Simulation summary

r2SCAN gives Si: silicon with 1 F and 2 Si added, structure 11c093 an energy from the start of -1.86 eV.